{"formula": "PbI2", "sg": "Pnma", "xc": "r2SCAN+rVV10", "indirect-gap exciton binding energy corrected for screening by lattice polarization [eV]": 0.0424, "binding energy of the lowest excitonic state corrected for screening by lattice polarisation [eV]": 0.0424, "ground-state exciton radius with lattice screening [Å]": 11.2, "upper phonon energy cutoff capturing nine-tenths of the lattice contribution to screening [meV]": 15, "relative reduction in the lowest exciton's binding energy due to phonon screening [%]": 58, "Eb(direct exciton)/ħω(highest polar phonons)": 3.22}